{"formula": "Ca4Sn2S3O5", "sg": "Pm", "case": "+0.5% biaxial strain in the (001) plane", "xc": "r²SCAN", "remark": "doubtful", "hole effective mass (harmonic mean over directions) [m₀]": 0.872}